First-principles data

transition-state theory on r²SCAN+rVV10 (no better than guessing on published processes) gives the initial uptake of HfCl4 after the inhibitor pivalic acid (100 Pa; a layer with a one-molecule gap in each cell wherever it stays) on bare Cu(111) surface relative to amorphous SiO₂ with 4.1 OH nm⁻² (p_precursor = 10 Pa) (remark: this method missed its lab check on sticking probabilities; first steps on ideal surfaces, not a film's selectivity; one patch of a glass that a learned potential made; the slab has a lower form; this approach missed its lab check on selectivity; uptake on Cu(111) is rough; uptake on SiO2 may be too low) a log10 uptake rate on Cu(111) minus log10 uptake rate on SiO₂ at 150 °C of 0.0 and a log10 uptake rate on Cu(111) minus log10 uptake rate on SiO₂ at 250 °C of 0.0.